Task: estimate the HSE06 result for Hf3Zr3Rh4Cu2 (I4/mmm, no. 139).
Answer: calculated band gap 0.00 eV

Task: estimate the r2SCAN result for RuNiCuAl3 (P4mm, no. 99).
Answer: lowest optical phonon at the zone centre (negative if imaginary) 128.7 cm⁻¹

Task: estimate the r2SCAN result for Zr2MoTiSi4 (Pm, no. 6).
Answer: energy of formation -0.70 eV per atom

Task: estimate the AM05 result for ZnGa2SnN4 (I-4, no. 82).
Answer: calculated smallest direct gap 0.743 eV

Q: What does PBEsol give for Ca2Ir2GaSi (P4mm)?
A: The volume is 19.9 Å³ per atom.

Task: estimate the HSE06 result for cadmium selenide (P4_2/mnm, no. 136) (+2.4% [110]/[001] shear strain) (remark: without LO-TO splitting).
Answer: top optical phonon 190 cm⁻¹

Q: What does PBEsol give for Pt3Li2 (P-3m1, no. 164)?
A: The resistivity at 300 K is 6.6 μΩ cm.

Task: estimate the PBEsol result for MoSnS3Se (C2/m, no. 12).
Answer: density of states within about 0.4 eV of the Fermi level 0.505 states/eV per atom